First-principles data

At the rev-vdW-DF2 level, Rb4Li3CuSe2S2 (space group P-4m2) shows a formation energy of -1.1 eV per atom. At the r2SCAN level, MnFeRh2 (space group Fm-3m) shows a K0 of 202 GPa. According to r²SCAN+U, tungsten(V) oxide (space group P2/m) has a K0 of 213 GPa. According to r2SCAN, FeIr2Be (space group Fm-3m) has a theoretical density of 15.19 g/cc, a decomposition energy (negative if stable) of 22 meV/atom, an E_coh of 6.05 eV per atom and a Fermi-level density of states of 0.35 per eV per atom.